* hexagonal magnesium palladium antimonide Mg₆PdSb₂ (P6̄2m): r2SCAN abs(C_Q) for Sb 61.9 MHz, highest NQR transition frequency for Sb 18.6 MHz
* monoclinic titanium molybdenum germanide TiMoGe₄ (C2/m): r2SCAN volume 15.5 Å³ per atom
* Na3Y3NpTe8 (R-3m): r2SCAN+rVV10 Bader volume averaged over Na sites 10.1 Å3, Bader volume averaged over Y sites 16.4 Å3, Bader volume averaged over Np sites 22.2 Å3, Bader volume averaged over Te sites 48.9 Å3
* orthorhombic lanthanum silver selenide La₂AgSe (Cmcm): r2SCAN+rVV10 hyperbolic spectral bandwidth Δ(ħω) 0.00 eV, mean imaginary part of the interband dielectric function from 800 to 2500 nm 28
* B2 AuCd: r2SCAN bulk modulus 107 GPa
* monoclinic C₉H₄FeN₂O₄ (P2₁/c): HSE06 calculated energy gap 3.16 eV
* SrCuScSeS2 (Cmcm): r2SCAN (remark: elastically unstable) elastic tensor component C44 -14.6 GPa, elastic tensor component C55 37.0 GPa, elastic tensor component C66 48.2 GPa
* tetragonal strontium indium germanide Sr₂InGe₂ (P4/mbm): r2SCAN DOS(E_F) 0.42 per eV per atom
* orthorhombic gold phosphide AuP₃ (Pmmn): r2SCAN total DOS at the Fermi energy calculated with SOC 0.22 per eV per atom
* tetragonal Ca-Pd-Zn-Sn compound CaPdZnSn₂ (I4̄m2): r2SCAN Sn 5p orbital occupancy per atom 3.4, occupied Sn 5p band centre relative to E_F -2.77 eV
* CoPt5 (Cmmm): r2SCAN Co magnetic moment 2.32 μB
* rhombohedral lithium ruthenium fluoride LiRuF₆ (R3̄): r2SCAN elastic tensor component C11 37.3 GPa, elastic tensor component C12 -3.4 GPa, elastic tensor component C13 15.1 GPa, elastic tensor component C33 60.3 GPa, elastic tensor component C44 24.4 GPa, elastic tensor component C14 -7.3 GPa